## C16H12CoN2O4 (Cc)
r²SCAN+rVV10 results
modulus of elasticity in shear: 5.2 GPa
tensile modulus: 14.4 GPa
ν: 0.37
density ρ: 1.60 g/cm^3
bulk modulus of elasticity: 8.5 GPa
universal anisotropy index A^U: 10

## TaAu4 (I4/mmm)
r²SCAN results
imaginary part of the interband dielectric function at 0.5 eV: 26
imaginary part of the interband dielectric function at 0.75 eV: 28
imaginary part of the interband dielectric function at 1 eV: 34
imaginary part of the interband dielectric function at 1.25 eV: 40
imaginary part of the interband dielectric function at 1.5 eV: 28
imaginary part of the interband dielectric function at 2 eV: 13

## silicon(II) chloride (SiCl2) (Pnma)
r²SCAN+rVV10 results
electron effective mass m*: 0.44 mₑ

## SrCa2SnS4 (P2/m)
r²SCAN+rVV10 shifted to the HSE06 gap results
refractive index for 589 nm light polarised at an angle of 5° to the a-axis: 2.63
index of refraction for b-polarized light (589 nm): 2.65
n (λ = 589 nm, E nearly ⊥ ab): 2.67

## CoOBr2 (Immm)
r²SCAN+U+rVV10 results
dNN(Co–O): 1.75 Å
dNN(Co–Br): 2.58 Å

## RbPu2Br5 (I4/mcm)
r²SCAN+rVV10 results
N(EF) including spin-orbit coupling: 0.88 per eV per atom

## LaPd4In2 (I4/mmm)
r²SCAN results
remark: metallic, and in good metals electrons carry most of the heat
Wiedemann–Franz electronic thermal conductivity at 300 K: 47 W/mK
K/μ: 3.59
longitudinal acoustic velocity: 4.05 km s⁻¹
transverse elastic wave velocity vt: 1.83 km s⁻¹
average sound speed v_avg: 2.06 km s⁻¹
ΘD: 229 K
lower limit of lattice thermal conductivity: 0.60 W/mK

## Y2Zn (Pnma)
r²SCAN results
color coordinate L*: 78
CIE 1976 a* coordinate: 0.00
CIELAB b*: 5
CIELAB chroma C*: 5

## NiGeTeO6 (P-31c)
r²SCAN+U results
average Bader volume of Ni: 9.4 Å^3
average Bader volume of Ge: 6.0 Å^3
average Bader volume of Te: 8.4 Å^3
average Bader volume of O: 11.9 Å^3

## Sr2LaMn3O9 (C2/c)
HSE results
computed smallest direct gap: 0.96 eV

## Y3NiIn3Ga2 (P-62m)
r²SCAN results
reflectance at a wavelength of 450 nm: 47 %
reflectance at a wavelength of 550 nm: 47 %
reflectance at a wavelength of 633 nm: 58 %
reflectance at a wavelength of 650 nm: 57 %

## Ca4CdO5 (I4/m)
r²SCAN results
energy separation between the two highest valence bands: 0.23 eV

## MoRh5 (Cmmm)
r²SCAN results
spectral extent of optical hyperbolicity: 0.00 eV
average interband dielectric loss factor ε″ over the 800–2500 nm band: 103

## calcium hexafluoroplatinate(IV) (CaPtF6) (C2/m)
r²SCAN results
electron effective mass m*: 3.50 mₑ

## Ta2NiSe4S2 (C2/m)
r²SCAN+rVV10 results
centroid of the occupied S 3p PDOS (EF = 0): -3.85 eV

## RaPaO2N (P4/mmm)
r²SCAN shifted to the HSE06 gap with spin–orbit coupling results
refractive index for 589 nm light polarised normal to the c axis: 2.19
refractive index n in the crystallographic c direction at λ = 589 nm: 2.49